First-principles data

1. gaseous BCl2(OEt), name: dichloro(ethoxy)borane: binary-encounter-Bethe (BEB) theory on Hartree-Fock orbitals with an ωB97M-V threshold (remark: not checked against measurements) electron-impact total ionization cross section (TICS) at 12 eV 0.0593 Å²